Computed values

Crystal  Method  Remark  Result
cubic NiAl(110)/cubic LaZn(100) stack  r2SCAN+rVV10  -  W_sep 2.56 J/m^2; shortest distance across the interface 2.36 Å; junction contact potential 0.76 eV
Pt3Sn(111) in contact with SnO2(110)  r2SCAN+rVV10  this method failed a lab check: a work of adhesion's change between two substrates  W_sep 1.39 J/m^2; effective work of adhesion min(W_sep, 2γ_metal) 1.39 J/m^2; contact angle (CA) 101 deg
cubic TiW(100) [bcc (100)]/monoclinic TaTe2(20-1) stack  r2SCAN+rVV10  -  W_sep 1.99 J/m^2; shortest distance across the interface 2.70 Å; junction contact potential -1.14 eV
hexagonal WC(10-11)/orthorhombic ZnAs(010) stack  r2SCAN+rVV10  this method failed a lab check: work of separation  W_sep 2.17 J/m^2
tetragonal ZnGeAs2(100)/cubic Ge(100) stack, coincidence cell 2  r2SCAN+rVV10  -  W_sep 1.37 J/m^2; minimum film–substrate interatomic distance 2.46 Å; interface dipole 0.27 eV
Sn(100) in contact with NbO(110)  r2SCAN+rVV10  -  W_sep 2.30 J/m^2; effective work of adhesion min(W_sep, 2γ_metal) 1.19 J/m^2; contact angle (CA) 0 deg; interfacial distance 2.02 Å
double perovskite Ca3WO6(10-1)/hexagonal Si3N4(10-10) stack  r2SCAN+rVV10  -  W_sep 2.87 J/m^2; shortest distance across the interface 1.65 Å; interface dipole -2.58 eV
I-42d CdSnP2(110) on F-43m NdPdBi(110)  r2SCAN+rVV10  -  W_sep 1.31 J/m^2; shortest distance across the interface 2.39 Å; interface dipole 1.13 eV